crystal	system	theory	remark	partial charge of the reacting Co atom at the transition state from Bader analysis [e]	partial charge of the reacting O atom at the transition state from Bader analysis [e]	partial charge of the reacting Mo atom at the transition state from Bader analysis [e]	partial charge of the reacting Cl atom at the transition state from Bader analysis [e]
clean Co(0001) surface	reaction [C2H3O2]* + MoCl5 → Cl* + [C2H3O2]MoCl4* at a full inhibitor layer of acetic acid (bound by AcOH → C2H3O2* + ½ H2; 6.8 per nm²), lateral cell area: 1.47 nm²	r²SCAN+rVV10	an unconfirmed saddle	0.27	-1.25	1.97	-0.56